r²SCAN+rVV10 gives amorphous As16Se48S26Te10 (remark: a learned potential made the glass) a harmonic heat capacity (500 K) of 0.343 J/(g K) and a harmonic heat capacity (600 K) of 0.345 J/(g K). r²SCAN+rVV10 predicts that amorphous B62N29C9 at 3.236 g/cm³ (remark: a learned potential made the glass; the glass is under strong stress) has a harmonic heat capacity (500 K) of 1.37 J/(g K) and a harmonic heat capacity (600 K) of 1.54 J/(g K). r2SCAN meta-GGA gives amorphous W53Y47 (remark: a learned potential made the glass; the alloy has partly unmixed) a harmonic heat capacity (100 K) of 0.138 J/(g K), a harmonic heat capacity (150 K) of 0.159 J/(g K), a harmonic heat capacity (200 K) of 0.167 J/(g K), a harmonic heat capacity (250 K) of 0.171 J/(g K), a harmonic heat capacity (300 K) of 0.174 J/(g K) and a harmonic heat capacity (400 K) of 0.176 J/(g K). r²SCAN+rVV10 predicts that Hf0.83Lu0.12Al0.05O0.766N0.766 glass (remark: a learned potential made the glass) has a harmonic heat capacity (500 K) of 0.291 J/(g K) and a harmonic heat capacity (600 K) of 0.301 J/(g K). r2SCAN meta-GGA gives amorphous Ni44Au31P25 (remark: a learned potential made the glass; the alloy has partly unmixed) a harmonic heat capacity (500 K) of 0.256 J/(g K) and a harmonic heat capacity (600 K) of 0.258 J/(g K). r²SCAN+rVV10 predicts that 37.1Al2O3–48.5SiO2–14.4P2O5 glass (mol%) (remark: a learned potential made the glass) has a harmonic heat capacity (100 K) of 0.259 J/(g K), a harmonic heat capacity (150 K) of 0.415 J/(g K), a harmonic heat capacity (200 K) of 0.549 J/(g K), a harmonic heat capacity (250 K) of 0.660 J/(g K), a harmonic heat capacity (300 K) of 0.752 J/(g K) and a harmonic heat capacity (400 K) of 0.889 J/(g K). r²SCAN+rVV10 gives 45La2O3–35.1Bi2O3–19.8HfO2 glass (mol%) (remark: a learned potential made the glass) a harmonic heat capacity (500 K) of 0.305 J/(g K) and a harmonic heat capacity (600 K) of 0.311 J/(g K). r²SCAN+rVV10 gives Ge31Se57S12 glass (remark: a learned potential made the glass) a harmonic heat capacity (100 K) of 0.221 J/(g K), a harmonic heat capacity (150 K) of 0.272 J/(g K), a harmonic heat capacity (200 K) of 0.300 J/(g K), a harmonic heat capacity (250 K) of 0.315 J/(g K), a harmonic heat capacity (300 K) of 0.325 J/(g K) and a harmonic heat capacity (400 K) of 0.335 J/(g K).